Computed values

monoclinic Cu4LiAl (space group C2/m, No. 12), [001] axis strained uniaxially by +1% by r2SCAN meta-GGA => D(E) averaged from about 0.2 eV below to about 0.2 eV above EF 0.281 states/eV per atom, strain-induced change in total energy 0.371 meV/atom, σ (uniaxial, tension positive) 0.930 GPa